Calculated properties

HfO2 (No. 29), Mg-on-Hf substitution paired with a N-on-O substitution, charge +2, spin 1/2, on the O site with 3 Hf at a mean 2.10 Å, about C1 symmetry, nucleus: Hf with 7 O at 2.08 to 2.28 Å, 3.02 Å from the atom with the most spin by PBEsol on HSE06 geometries (remark: the electron may be partly the host's own; the isotropic part lacks core polarization) → isotropic ¹⁷⁷Hf hyperfine coupling a 37.9 MHz, axial ¹⁷⁷Hf hyperfine coupling b (A∥ = a + 2b) 3.69 MHz
zircon-type HfSiO4, Y-on-Hf substitution paired with a vacancy on the O sublattice, charge 0, spin 1/2, about Cs symmetry, nucleus: Hf with 7 O at 2.06 to 2.24 Å, 3.14 Å from the atom with the most spin by PBEsol on HSE06 geometries (remark: this charge is never the stable one; the isotropic part lacks core polarization) → isotropic ¹⁷⁷Hf hyperfine coupling a -0.76 MHz, axial ¹⁷⁷Hf hyperfine coupling b (A∥ = a + 2b) 2.39 MHz